BeO (P63mc), slip by 1/3[-1-123] on (11-22), between atomic planes 0.86 Å apart by HSE06 on r2SCAN geometries (remark: not checked against measurements) => unstable stacking fault energy (relaxed only along the normal) 3289 mJ/m²
As1 B1 (F-43m, no. 216), γ-line for a rigid shift of 1/2[1-10] on the (111) plane, in the shuffle set, under 3% compressive strain along the plane's normal, counting the work against that constant stress by HSE06 on r2SCAN geometries (remark: not checked against measurements) => unstable stacking fault energy (relaxed only along the normal) 3601 mJ/m²